Calculated properties

Zn$_{5}$CdS$_{6}$ [R3, #146] was studied in DFT (PBEsol), where its hole mass (harmonic mean over directions) equals 0.416 m_e.